PBEsol ΔSCF on r2SCAN+rVV10 geometries run on hydroxylated monoclinic HfO2(-111), with 2.3 terminal OH and 2.3 bridging OH per nm², I atom (in HfI2; bonded to Hf) of the adsorbed product of the step O-H* + O-HfI3* → (O)2HfI2* + HI (earlier: HfI4 binds at O-H and loses I as HI), coverage 0.76 per nm² (remark: not checked against measurements; the product may have lower forms) finished: I 3d5/2 binding energy shift relative to I bonded to Hf in gas-phase HfI4 = -2.14 eV
r2SCAN ΔSCF on r2SCAN+rVV10 geometries run on pristine (0001) facet of α-phase Al2O3, I atom (bonded to Al of the surface; one of 2 alike) of reacted SiH2I2 (split into SiH (on O), H (on Al) and 2 × I (on Al)), coverage 0.73 per nm² (remark: not checked against measurements; other products may be lower) finished: I 3d5/2 binding energy shift relative to I bonded to Si in gas-phase SiH2I2 = -3.00 eV, I 3d5/2 initial-state shift vs. Si-bound I in SiH2I2(g) = -2.29 eV, I 3d5/2 core-level shift minus its initial-state part, relative to I bonded to Si in gas-phase SiH2I2 = -0.71 eV
HSE06 ΔSCF on r2SCAN+rVV10 geometries run on a-SiO2 (4.1 OH/nm²), I atom (bonded to Hf; I-Hf 2.69 Å; one of 2 alike) of intact adsorbed HfI4, coverage 0.69 per nm² (remark: not checked against measurements; one small patch, and a learned potential made the glass; the surface is metastable, as it has a lower form) finished: I 3d5/2 binding energy shift relative to I bonded to Hf in gas-phase HfI4 = -1.59 eV
r2SCAN ΔSCF on r2SCAN+rVV10 geometries run on Ir(111) with a quarter monolayer of O adsorbed at fcc hollows in a (2×2) pattern, I atom (bonded to Hf, and to 3 Ir of the surface) of intact adsorbed HfI4, coverage 0.98 per nm² (remark: not checked against measurements; partly dissociated, with a bond stretched by over 18%; at best metastable, as a reacted form is lower; a bond of the surface opens) finished: ΔBE(I 3d5/2) vs. I bonded to Hf in HfI4(g) (adsorbate-free surface work function Φ added) = -0.91 eV, I 3d5/2 XPS shift due to initial-state effects, relative to Hf-bound I in HfI4 vapor, after adding the work function of the surface without adsorbate = 1.80 eV, electronic relaxation part of the work-function-corrected iodine 3d5/2 XPS shift vs. I attached to Hf in HfI4 vapour (Φ of the adsorbate-free surface added) = -2.71 eV
PBEsol ΔSCF on r2SCAN+rVV10 geometries run on Ru(0001), with a quarter layer of O in hcp hollows (2×2), I atom (bonded to Ti) of intact adsorbed TiI4, coverage 0.99 per nm² (remark: not checked against measurements; partly dissociated, with a bond stretched by over 18%; at best metastable, as a reacted form is lower; a bond of the surface opens) finished: core-level I 3d5/2 binding-energy shift (relative to I bonded to Ti in gaseous titanium tetraiodide, after adding the adsorbate-free surface's work function) = -2.01 eV
r2SCAN ΔSCF on r2SCAN+rVV10 geometries run on Si3N4(0001) (β phase, NH2: 6.0 nm⁻², NH: 6.0 nm⁻²), I atom (bonded to Hf; accepting 2 H bonds from N; one of 4 alike) of intact adsorbed HfI4, coverage 0.67 per nm² (remark: not checked against measurements) finished: I 3d5/2 binding energy shift relative to I bonded to Hf in gas-phase HfI4 = -2.89 eV, I 3d5/2 initial-state shift vs. Hf-bound I in HfI4(g) = -1.96 eV, I 3d5/2 core-level shift minus its initial-state part, relative to I bonded to Hf in gas-phase HfI4 = -0.93 eV
RPBE ΔSCF on r2SCAN+rVV10 geometries run on (110) surface of molybdenum with a 2×1 superstructure of oxygen in threefold hollows at half-monolayer coverage, I atom (bonded to Hf, and to Mo of the surface) of intact adsorbed HfI4, coverage 0.89 per nm² (remark: not checked against measurements) finished: ΔBE(I 3d5/2) vs. I bonded to Hf in HfI4(g) (adsorbate-free surface work function Φ added) = -1.61 eV
HSE06 ΔSCF on r2SCAN+rVV10 geometries run on Si(100)-2×1 surface saturated with H–Si–Si–OH dimers, all oriented the same way within a row, I atom (bonded to Hf; one of 4 alike) of intact adsorbed HfI4, coverage 0.85 per nm² (remark: not checked against measurements) finished: I 3d5/2 binding energy shift relative to I bonded to Hf in gas-phase HfI4 = -2.21 eV
PBEsol ΔSCF on r2SCAN+rVV10 geometries run on bare, unpassivated (110) RuAl, I atom (bonded to 2 Ru of the surface) of reacted SiH2I2 (split into SiH (on Ru), H (on Ru), I (on Ru) and I (on Al and Ru)), coverage 1.00 per nm² (remark: not checked against measurements; other products may be lower) finished: ΔBE(I 3d5/2) vs. I bonded to Si in SiH2I2(g) (adsorbate-free surface work function Φ added) = -2.17 eV
PBEsol ΔSCF on r2SCAN+rVV10 geometries run on bare, unpassivated (100) TiN, I atom (bonded to Ti of the surface; one of 2 alike) of intact adsorbed SiH2I2, coverage 0.86 per nm² (remark: not checked against measurements; partly dissociated, with a bond stretched by over 18%) finished: ΔBE(I 3d5/2) vs. I bonded to Si in SiH2I2(g) (adsorbate-free surface work function Φ added) = -4.37 eV
r2SCAN ΔSCF on r2SCAN+rVV10 geometries run on bare, unpassivated (110) NiAl, I atom (bonded to Ni and Al of the surface) of reacted SiI4 (split into Si (on Al and Ni) and 4 × I (on Al and Ni)), coverage 1.08 per nm² (remark: not checked against measurements; other products may be lower) finished: ΔBE(I 3d5/2) vs. I bonded to Si in SiI4(g) (adsorbate-free surface work function Φ added) = -2.44 eV, I 3d5/2 XPS shift due to initial-state effects, relative to Si-bound I in SiI4 vapor, after adding the work function of the surface without adsorbate = 0.11 eV, electronic relaxation part of the work-function-corrected iodine 3d5/2 XPS shift vs. I attached to Si in SiI4 vapour (Φ of the adsorbate-free surface added) = -2.55 eV
RPBE ΔSCF on r2SCAN+rVV10 geometries run on clean (111) surface of copper, I atom (bonded to C, and to 2 Cu of the surface) of intact adsorbed CH3I, coverage 1.14 per nm² (remark: not checked against measurements) finished: ΔBE(I 3d5/2) vs. I bonded to C in CH3I(g) (adsorbate-free surface work function Φ added) = -1.56 eV
RPBE ΔSCF on r2SCAN+rVV10 geometries run on bare Rh(111), I atom (in ISi; bonded to Si) of reacted SiI4 (split into ISi (on Rh) and 3 × I (on Rh)), coverage 1.01 per nm² (remark: not checked against measurements; other products may be lower; a charge-transfer final state, so the main line may lie higher) finished: ΔBE(I 3d5/2) vs. I bonded to Si in SiI4(g) (adsorbate-free surface work function Φ added) = -1.84 eV
r2SCAN ΔSCF on r2SCAN+rVV10 geometries run on bare CoSi2(111) slab whose topmost trilayer is Si–Co–Si, I atom (bonded to H, and to Co of the surface) of intact adsorbed HI, coverage 0.91 per nm² (remark: not checked against measurements; at best metastable, as a reacted form is lower) finished: ΔBE(I 3d5/2) vs. I bonded to H in HI(g) (adsorbate-free surface work function Φ added) = -1.46 eV, I 3d5/2 XPS shift due to initial-state effects, relative to H-bound I in HI vapor, after adding the work function of the surface without adsorbate = 2.19 eV, electronic relaxation part of the work-function-corrected iodine 3d5/2 XPS shift vs. I attached to H in HI vapour (Φ of the adsorbate-free surface added) = -3.65 eV
HSE06 ΔSCF on r2SCAN+rVV10 geometries run on clean m-ZrO2(-111), I atom (in H2ISi; bonded to Si, and to Zr of the surface) of reacted SiH2I2 (split into H2ISi (on O and Zr) and I (on Zr)), coverage 0.75 per nm² (remark: not checked against measurements; other products may be lower) finished: I 3d5/2 binding energy shift relative to I bonded to Si in gas-phase SiH2I2 = -1.10 eV
HSE06 ΔSCF on r2SCAN+rVV10 geometries run on a-InGaZnO4 (6.9 OH/nm²), I atom (bonded to Zn of the surface; accepting an H bond from O) of reacted SiH2I2 (split into SiH2 (on O), I (on Zn) and I (on In)), coverage 0.86 per nm² (remark: not checked against measurements; one small patch, and a learned potential made the glass; the surface is metastable, as it has a lower form; other products may be lower) finished: I 3d5/2 binding energy shift relative to I bonded to Si in gas-phase SiH2I2 = -2.76 eV